First-principles data

Within r2SCANh, TiTa2O7 (C2/m) is found to have a net magnetic moment μ of 0.00 Bohr magnetons per atom.
Within r2SCAN+U, KSr2Ni2O6 (I4/mmm) (remark: the magnetic order is undecided) is found to have a net magnetic moment μ of 0.09 Bohr magnetons per atom.